Computed values

With PBE0-D3(BJ), we obtain for the gas-phase reaction SbH2(tBu) → SbH2 + tBu a Sb-C internuclear distance to the outgoing ligand in the undissociated reactant of 2.198 Å, a total Wiberg-Mayer bond order to the leaving ligand of 0.90, a relaxed bond force constant k<sub>relaxed</sub> for the bond that dissociates of 174 N/m, a Bader charge of the leaving ligand in the reactant of -0.28 e and a ΔE<sub>elec</sub> for dissociation into unrelaxed fragments of 238 kJ mol⁻¹.